Calculated properties

Within r2SCAN meta-GGA, AgPSe in Pnma is found to have a L* of 65, an a* of 0.00, a CIELAB b* (+ yellow, − blue) of -3 and a chroma (C*ab) of 3.
CuCo2Y5 in I4/mcm, #140 was studied in r2SCAN meta-GGA, where its density of electronic states at εF equals 0.87 per eV per atom.
Zn13Eu in Fm-3c, #226 was studied in r2SCAN meta-GGA, where its incompressibility equals 88 GPa.
Al5P3S3 in Pmm2 was studied in HSE06 hybrid DFT, where its calculated energy gap equals 2.51 eV.
Au5LaSi2 in Immm, #71 was studied in r2SCAN meta-GGA, where its L* equals 76, its a* equals 5, its CIELAB b* (+ yellow, − blue) equals 5 and its chroma (C*ab) equals 7.
Within r2SCAN meta-GGA, GaAu2Cu4 in Cmmm, #65 is found to have a Fermi-level density of states g(EF) in the presence of SOC of 0.35 per eV per atom.
Within r2SCAN+U shifted to the HSE06 gap, Mn3FeSn2(PO4)6 in P1 is found to have a calculated offset of the absorption onset above the band gap of 0.08 eV, a photon energy at which the direct absorption coefficient reaches 10 μm⁻¹ of 1.57 eV, an optical absorption coefficient for vertical transitions at a wavelength of 589 nm of 1.6 per μm and an ideal PCE at 0.5 μm absorber thickness (direct transitions only) of 24.9 %.
Li5AsS4Br2 in Amm2, #38 was studied in r2SCAN meta-GGA, where its As–S nearest-neighbor distance equals 2.18 Å, its Li–S nearest-neighbor distance equals 2.46 Å and its Li–Br nearest-neighbor distance equals 2.47 Å.
HgCe2K3S6 in C2/m, #12 was studied in r2SCAN+rVV10, where its Drude plasma energy ħΩ_p equals 0.12 eV, its rms Fermi velocity ⟨v_F²⟩^(1/2) equals 0.10 ×10⁵ m/s, its electrical resistivity times electron MFP equals 380 ×10⁻¹⁶ Ω m², its ωp,min equals 0.02 eV, its maximum plasma energy ħω_p equals 0.18 eV and its ρλ product along the best axis equals 170 ×10⁻¹⁶ Ω m².
LiSr2CeSe4 in P2/m was studied in r2SCAN+rVV10, where its enthalpy of formation equals -2.11 eV atom⁻¹.
AgGeTe2 in Pmn21, #31 was studied in r2SCAN+rVV10, where its interband imaginary permittivity ε″ at 0.5 eV equals 32, its interband imaginary permittivity ε″ at 0.75 eV equals 18, its interband imaginary permittivity ε″ at 1 eV equals 12, its interband imaginary permittivity ε″ at 1.25 eV equals 5.9, its interband imaginary permittivity ε″ at 1.5 eV equals 3.9 and its interband imaginary permittivity ε″ at 2 eV equals 7.5.
Within r2SCAN meta-GGA, RhMnCaSi2 in I-4m2, #119 is found to have an absolute value of eQV_zz/h at the manganese nucleus of 9.39 MHz, a highest NQR transition frequency for Mn of 2.82 MHz, an EFG Vzz (Rh) of 0.85 ×10²¹ V/m², an asymmetry parameter of the electric field gradient at Rh of 0.00, an EFG Vzz (Si) of -1.69 ×10²¹ V/m² and an asymmetry parameter of the electric field gradient at Si of 0.88.